First-principles data

Compound  Space group  System  Theory  Result
Cu₆BaGe₂S₈  Pbcm, #57  potassium substituting for barium (K_Ba), in the growth limit that most favours this defect  r2SCAN with HSE06 band edges  formation energy with Fermi level in mid gap -0.22 eV
La3Ir0.25Nb0.75O7  Cmcm  random alloy  DFT (r2SCAN)  mean nearest neighbour distances (Ir–O) 1.98 Å; mean nearest neighbour distances (Nb–O) 2.00 Å
YOF  P2₁/c, #14  hafnium substituting for yttrium (Hf_Y), in the growth limit that most favours this defect  r2SCAN with HSE06 band edges  formation energy with Fermi level at valence band top (charge +1) -4.23 eV; formation energy with Fermi level at valence band top (charge 0) 1.48 eV; formation energy with Fermi level at valence band top (charge -1) 7.44 eV
LuNi4Cd  F-43m  (110) surface, ending in half a plane of Ni over LuNi2Cd  DFT (r2SCAN)  work function 4.1 eV